Simulation summary

crystal; space group; system; theory; remark; result; expt.
LuGa3; I4/mmm, No. 139; -; PET-OMat-S (machine-learned potential); -; "C44 43.89 GPa; Hill-averaged Poisson ratio 0.319; longitudinal acoustic velocity (polycrystalline average) 3.522 km/s; polycrystalline transverse sound velocity 1.815 km/s; elastic-constant Debye temperature TD 225.9 K"; LuGa3 (Pm-3m): Debye temperature = 187 K (single crystal, Grüneisen-Bloch fit to resistivity)
Ta3TiO8; I-42m, No. 121; -; HISS; -; largest on-site spin moment 0.862 μB; -
In2AlN2P; P3m1, No. 156; -; sX-LDA; -; computed Eg 0.00 eV; -
LiFeO2; I41/amd, No. 141; +−+− spin arrangement; r²SCAN; doubtful; "largest on-site spin moment 4.117 μB; relative energy ΔE (FM start = 0) 13.62 meV per Fe atom"; LiFeO2 (tetragonal, I41/amd): ordered moment = 4.5 μB (for Fe, 77 K)
WMn2; Fd-3m, No. 227; -; MACE-MPA-0 (machine-learned potential); -; E_f -0.11 eV per atom; -
CoNiPd4; Amm2, No. 38; with the lattice vectors of IrNiPd4; r²SCAN; -; net magnetization 0.71 μB/atom; -
Ag2FeSnS4; Fmm2; -2% biaxial strain in the (001) plane; HSEsol; -; computed Eg 1.38 eV; -
Ru2BiO6; P-31m, No. 162; +3% (0001) biaxial strain; r²SCAN; -; "reflectance at 589 nm 19.12 %; real refractive index (589 nm) 2.288; real refractive index (193 nm) 1.940; extinction coefficient κ (λ = 193 nm) 1.625"; -
LaMoN3; P21/m, No. 11; +1% (001) biaxial strain; GGA-PBEsol; -; me* 0.97 m₀; -
Ni2Co5Cu; Cmmm; -; LDA; -; net magnetization 1.11 μB/atom; -
LaPd2Al2; P4/nmm, No. 129; -; r²SCAN; -; D(E) averaged from about 0.2 eV below to about 0.2 eV above EF 0.669 states/eV per atom; -
C6H14N4O6; P21/c, No. 14; +3% (100) biaxial strain; r2SCAN+D3(BJ); -; "elastic strain energy 1.032 meV per atom; mean in-plane stress σ∥ (positive = tensile) 0.652 GPa"; -
Ta3VNi2; Fmm2; -; GGA-PBEsol; without LO-TO splitting; highest Γ-point phonon frequency 362 1/cm; -
Zn8S6TeSe; Pm, No. 6; -; GGA-PBEsol; -; "strong-absorption onset (α = 10 μm⁻¹) 3.353 eV; reflectance at 589 nm 24.18 %; real refractive index (589 nm) 2.932; extinction coefficient κ (λ = 589 nm) 0.081; real refractive index (193 nm) 2.173; extinction coefficient κ (λ = 193 nm) 2.239"; -
SbB3N4; Cm; on the lattice of AlB3N4; ωB97X; -; computed Eg 5.31 eV; -
kesterite Cu2ZnSnS4; -; under uniaxial strain of -3.6% in the [110] direction, other dimensions fixed; HSE; -; "computed Eg (direct) 1.532 eV; elastic strain energy 10.69 meV per atom; uniaxial stress (tension positive) -4.586 GPa"; -